Calculated properties

crystal	symmetry	case	method	remark	calculated energy band gap [eV]	observed
GeSi3	Pmmn, #59	(100) facet, hydrogen-terminated film, 11.7 Å thick	HISS	-	1.89	-
BaVRuO6	P312	(11-20) surface, 5.1 Å film	HSE12	not the ground state	3.32	-
InAl2P2As	I-4m2	(100) surface, 4.0 Å film	GGA-PBEsol	-	1.85	-
Cd8SeS3Te4	Pm, #6	-	GGA-PBEsol	-	0.00	-
ZnTa2O6	P42/mnm	(001) surface, 13.7 Å film	HSE	-	4.17	bulk ZnTa2O6 (Pbcn): band gap = 4.36 eV
AuSb	Fm-3m, #225	(110) facet, film thickness 8.0 Å	HSE	-	0.00	-
AgZnPO4 (silver zinc phosphate)	I-4, #82	(100) facet, film thickness 5.1 Å	HSE	-	3.92	-
Ga4CoRh3	P4/mmm, #123	(110) facet, film thickness 8.4 Å	GGA-PBEsol	-	0.00	-
orthorhombic lanthanum gallate	Pnma, #62	-	B3PW91	-	5.69	band gap = 4.4 eV (orthorhombic perovskite)
CuEuOSe	P4/nmm, #129	(100) facet, film thickness 3.9 Å	GGA-PBEsol	-	0.00	-
Au2Sc2Ba2Te5Se	Pm, #6	-	N12-SX	-	0.61	-
MgGeO3 (magnesium metagermanate)	-	slab cut parallel to the (110) plane, about 8 Å thick, with sulfur in place of the outermost oxygen	HSE	-	1.79	-
Co4Nb2V3Hf3	I4/mmm, #139	-	HSE12s	-	0.00	-
MgHf2C	R3m	(11-20) surface, 8.1 Å film	BEEF-vdW	-	0.00	-
In2NAs	Pmc21, #26	(110) facet, film thickness 16.9 Å	r²SCAN+SOC	-	0.33	-
Ga4CdP4Se	Cm, #8	-	r²SCAN	-	1.67	-
Zn2Cu4Ge2S4TeSe3	P1, #1	-	HISS+SOC	-	1.38	-
Nd2LiO3H	Immm, #71	(010) facet, film thickness 3.6 Å	HSE	-	4.22	-
In2Pt	-	slab cut parallel to the (101) plane, slab thickness of about 11 Å	HSE12	-	0.00	-
LaPTe	Pnma, #62	-	r²SCAN	-	0.00	-
Ga2ZnSr	Cmcm, #63	(001) facet, film thickness 13.4 Å	HSE	-	0.00	-
Ni3Ta2	P4/nmm, #129	(110) facet, film thickness 6.6 Å	GGA-PBEsol	-	0.00	-
NbTa2TiC4	P4mm, #99	(110) facet, film thickness 11.0 Å	BEEF-vdW	-	0.00	-
BiPd8Pt2	C2/m, #12	(100) facet, film thickness 13.8 Å	HSE	-	0.00	-
Al3ScAs4S16	I-4, #82	-	M05	-	3.51	-
Sn4Rh5CoSc4	Pm, #6	-	HSE	-	0.00	-
Mo5Ta4Ti	P4/mmm, #123	(110) facet, film thickness 6.8 Å	HSE	-	0.00	-
AuLaAs	P3m1, #156	(11-20) facet, film thickness 6.6 Å	HSE	-	0.00	-
BaSr2Cu3As3	R32	-	HSE	doubtful	0.21	-
Zr4GeC2S	P-6m2	-	r²SCAN	-	0.00	-
L12 ZrPt3	Pm-3m	(111) surface, 6.9 Å film	TASK	-	0.00	-
LaRu2GeN	Cmcm	-	GGA-PBEsol	-	0.00	-